r2SCAN+rVV10 predicts that the V<sub>Sr</sub><sup>0</sup> defect (4-fold site) in rhombohedral Ta<sub>2</sub>Sr<sub>3</sub>O<sub>8</sub> (R-3m, #166) (52-atom simulation cell) (remark: doubtful: the cell's symmetry or starting geometry may have kept it from a lower structure) has a maximum local spin moment of 0.416 Bohr magnetons.